Computed values

Compound & Symmetry & System & Method & Remark & Result \\
\hline
ordered In$_{0.25}$Al$_{0.75}$N & P3m1 & (0001) biaxial strain, ε = -1.5% & DFT (PBEsol) & - & strain component in the direction normal to (0001) 0.859 % \\
Fe1 K1 La1 O6 Ta1 & P4mm & - & DFT (PBEsol) & not the ground state & cell volume per atom 12 Å^3/atom \\